First-principles data

Formula, Space group, Case, Functional, Remark, Result
CH2C(CH)NC(CH3)NC(CH2)CH2 dissociation into CH2C(CH2)NC(CH3)NCCH2 and CH on the Ni-terminated (100) surface of δ-Ni2Si (lattice axes b < a < c), -, -, harmonic transition-state theory on RPBE//rev-vdW-DF2, -, "log10(kf/s⁻¹) at 200 °C -0.1; log10(kf/s⁻¹) at 300 °C 2.3; log10(kf/s⁻¹) at 400 °C 4.0; 300 °C reverse rate constant per site at unit coverages, log10(k/s⁻¹) 9.2"
amorphous InGaZnO4 of low density (4.75 g/cm³), -, "O atom (bonded to 1 In, 1 Ga and 1 Zn; 3.47 Å from the defect) at interstitial H (charge -1; as H on metal; nearest metals In at 1.8 Å, Ga at 2.7 Å, Zn at 2.8 Å, Ga at 3.1 Å and In at 3.3 Å)", LAK on r2SCAN geometries, such values missed their lab check; a learned potential made the glass; usually not the lowest form at this charge, ¹⁷O C_Q 4.82 MHz
a shorted capacitor of wurtzite GaN (0001) between Ta-ended TaC(111) electrodes, -, "8 cation planes thick, rock-salt TaC strained to fit the film, single domain", PBEsol with a finer k-mesh on r2SCAN+rVV10 geometries, "the same calculation in r2SCAN+rVV10 missed its lab check; an interface reacted; a band edge is near the Fermi level in r2SCAN+rVV10, so carriers may spill into the film; includes any change in the interface's bonding", electron barrier with polarization pointing away from the electrode minus that with it pointing toward the electrode 0.42 eV
gas-phase reaction e + HfCl3I → HfCl3 + I⁺ + 2e, -, -, PBE0-D3(BJ)//ωB97X-D3(BJ), "not checked against measurements; includes a large, rough spin-orbit shift", thermochemical threshold Eth(0 K) 14.06 eV
Rh(CH2CHCH2)3 + HI → Rh(CH2CHCH2)2I + CH3CHCH2 (gas-phase protonolysis), -, -, ωB97M-V//ωB97X-D3(BJ), this method missed its lab check on transition metals' reaction enthalpies, molar reaction enthalpy ΔrH at T = 298 K -82.7 kJ/mol; ΔGr at 1 bar and 100 °C -99.8 kJ/mol; ΔGr at 1 bar and 200 °C -103.6 kJ/mol; ΔGr at 1 bar and 300 °C -107.1 kJ/mol; ΔGr at 1 bar and 400 °C -110.4 kJ/mol
amorphous Ga-Zn oxide (Ga:Zn = 5:1), -, "Ga atom (neighbours O at 1.90, 1.92, 1.95, 1.96 and 2.09 Å; nearest metal Ga at 2.80 Å; 2.12 Å from the defect) at an O vacancy (charge +1; the missing O was bonded to 3 Ga and 1 Zn; nearest metals Ga at 1.7 Å, Ga at 2.1 Å, Ga at 2.1 Å, Zn at 2.7 Å and Ga at 3.5 Å)", HSE06 on r2SCAN geometries, not checked against measurements; a learned potential made the glass; this method's Ga and In couplings were 30 to 70% too small in two measured radicals; the isotropic part lacks core polarization; this form is never the stable one in HSE06, A_iso(⁶⁹Ga) 42.3 MHz; principal ⁶⁹Ga hyperfine coupling constant of smallest magnitude 34.9 MHz; principal ⁶⁹Ga hyperfine coupling constant of intermediate magnitude 35.8 MHz; largest-magnitude principal component of the gallium-69 hyperfine interaction 56.3 MHz
InP, "F-43m, #216", "sessile Lomer edge dislocation, Burgers vector 1/2⟨110⟩, line along ⟨110⟩, glide plane (001), core structure: 5/7 ring, dipole array with cores 21 Å apart", r2SCAN, not checked against measurements; the crystal between the cell's cores is strongly sheared, minimum In-P bond length in the P core 2.47 Å; d_max(In–P) at the P core 2.72 Å; P–P bond distance in the P core 2.23 Å
alpha-quartz SiO2, P3221, "interstitial H, charge 0, spin 1/2, about C2 symmetry, nucleus: H with 6 O at 2.31 to 2.42 Å and 2 Si at 2.47 Å, part of the defect and with the most spin", DD-PBE0 on HSE06 geometries, this charge is never the stable one, ¹H isotropic hyperfine coupling constant 1460 MHz; T(¹H) (A∥ = A_iso + 2T) 2.41 MHz; net spin within the atom's Voronoi cell 0.841 electrons
the aqueous cleavage of the Si-Sb bond of SiH2(OH)-SbH2 (a cluster model of antimony-doped silicon) by HF2⁻, -, "3 further explicit waters, etchant at 1 mol/L, associative path", PBE0-D3(BJ)/SMD//B3LYP-D4, "this method missed its lab check; in ωB97M-V/SMD it lies below a neighboring minimum, so is no barrier from that side", free energy of the second transition state (Si–Sb bond breaking and hydrogen transfer) with respect to the isolated reactants at 25 °C 32.7 kJ/mol
Y-doped monoclinic ZrO2 (P21/c) with Y on 6.25% of cation sites and charge-compensating vacancies on 1.56% of O sites, -, "εxx = εyy = +1% referred to the polar phase's (001) plane, this phase's own lowest-energy orientation, one SQS realization, Zr30Y2O63", r2SCAN+rVV10, -, mean qB(Y) 2.25 e; mean qB(Zr) 2.68 e; mean qB(O) -1.35 e
Si incorporated on an interfacial Al lattice site in a commensurate Al3Sc(111)/Ti(0001) heterostructure, -, "one impurity atom per 0.87 nm², near-coincidence match of 1:4 surface cells, in-plane rotation 0°, misfit accommodated by straining the titanium -1.6% and -1.6%", PBEsol, "the same calculation in r2SCAN missed its lab check; an idealized interface, with no sites tried inside the Ti; a lower structure may exist; a lower, rearranged form isn't counted; the conductor would break within itself first", "Rice-Wang strengthening energy per solute atom (positive = strengthening, negative = embrittling), solute remaining on the Ti surface 1.05 eV"
amorphous In-Zn oxide (In:Zn = 1:1), -, "In atom (with a share of the trapped electrons; neighbours O at 2.21, 2.22, 2.24, 2.40 and 2.46 Å; nearest metal Zn at 3.02 Å; 2.93 Å from the defect) at interstitial H (charge -1; as a hydroxyl; nearest metals In at 2.6 Å, Zn at 2.6 Å, In at 2.6 Å, Zn at 2.7 Å and In at 2.9 Å)", r2SCAN, "such values missed their lab check, which had only other elements; a learned potential made the glass; it may ionize in a larger cell; metals trap two of the electrons, and in HSE06 such forms are almost never as stable as charge +1", ¹¹⁵In NMR quadrupolar coupling parameter C_Q 187 MHz; EFG asymmetry parameter η 0.23
H-phase Ti2AlN, -, relaxed using the r2SCAN functional, LAK + Boltzmann transport with a constant mean free path, the same calculation in r2SCAN missed its lab check, "low-field ordinary Hall constant at 295 K for a field applied along the a direction (positive if hole-like) -0.083 ×10⁻¹⁰ m³/C; ordinary weak-field Hall coefficient at 295 K with the field along the c axis (negative for electron-like carriers) -2.20 ×10⁻¹⁰ m³/C; ordinary Hall effect (OHE) coefficient averaged over orientations at 295 K (weak field, negative for electrons) -0.790 ×10⁻¹⁰ m³/C"
"SiH2F-SiH3 + HO2⁻ reaction in water (Si–Si bond oxidation, silicon cluster model)", -, "stepwise oxidation mechanism, 3 additional explicit waters, etchant concentration 1 mol/L", ωB97M-V/SMD//B3LYP-D4, "this method missed its lab check; no saddle was found, so a constrained structure stands in for it; in ωB97M-V/SMD it lies below a neighboring minimum, so is no barrier from that side", "relative Gibbs energy of TS1 (Si-O formation, 25 °C, separated reactants taken as zero) 12.4 kJ/mol"
TiO2 with an amorphous structure, -, "reaction Ti-O + H2 → Ti-H + H-O of one molecule with one Ti-O bond, at one 1.82 Å bond picked for a low product, with the attacked Ti bonded to 5 O, and the leaving O to 2 Ti at an angle of 146° to the bond, with the molecule beside it, before it reacts", r2SCAN+rVV10, a learned potential made the glass; other bonds change too, distance between the attacked Ti and the leaving O 1.95 Å; separation between the Ti under attack and the incoming molecule's attacking H 2.08 Å; d(H_attacking–H_transferred) 0.76 Å; distance between the leaving O and the transferred H 2.42 Å
wurtzite AlN alloyed with Be at 4.17% of the metal sites and O at 4.17% of the non-metal sites, -, "relaxed lattice parameters and positions (zero stress), one Al46Be2N46O2 SQS, no configurational averaging", PBEsol, the same calculation in r2SCAN+rVV10 missed its lab check, thickness coupling coefficient kt² 8.0 %